First-principles data

[GGA-PBEsol] Tc5Si3 (I4/mcm), (110) surface: E_vac − E_F = 4.85 eV